Simulation summary

Calculations on interstitial H in amorphous In-Ga-Zn oxide (In:Ga:Zn = 3:2:1) (charge -1, with H bonded to Ga at 1.69 Å, In at 2.10 Å, In at 2.13 Å, and 2.34 Å from the nearest O) with r2SCAN (remark: a learned potential made the glass; this method's wavenumbers just missed their lab check) yield a top harmonic frequency among the H vibrations of 1541 cm^-1 and a Bader charge on H of -0.50 e.
Calculations on an O atom (bonded to 3 In and 1 Ga; 3.34 Å from the defect) at an O vacancy (charge +2; the missing O was bonded to 1 In, 2 Ga and 1 Zn; nearest metals Ga at 2.3 Å, In at 2.4 Å, Ga at 2.5 Å, Ga at 2.8 Å and Zn at 2.9 Å) in amorphous InGaZnO₄ with r2SCAN (remark: such values missed their lab check; a learned potential made the glass) yield a ¹⁷O QCC (C_Q) of 2.37 MHz and an EFG tensor asymmetry of 0.83.
With RPBE ΔSCF on r²SCAN+rVV10 geometries, we obtain for a surface Mo atom (bonded to 2 O and 10 Mo, and to Cl of the adsorbate; 1.1 Å below the adsorbate-free surface's top heavy atom) beside reacted MoOCl4 (split into Cl3MoO (on Mo and O) and Cl (on Mo)) on Mo(110) with half a monolayer of O adsorbed at three-fold hollows in a (2×1) pattern (coverage 0.89 × 10¹⁴ cm⁻²) (remark: its lab check passed, but had no case like this; other products may be lower) a Mo 3d5/2 core-level binding energy relative to EF (calibrated against one experimental peak) of 228.30 eV and a XPS chemical shift of Mo 3d5/2 from the substrate component of 0.40 eV.
Calculations on the (N_O–N_O) defect complex in alpha-Al₂O₃ in R-3c, no. 167 (charge state +1, total spin 1/2, approximate point group C1) with HSE06 yield a combined contribution of all aluminum atoms to the net spin magnetisation of 0.08 electrons, a combined contribution of all nitrogen atoms to the net spin magnetisation of 0.81 electrons and a combined contribution of all oxygen atoms to the net spin magnetisation of 0.11 electrons.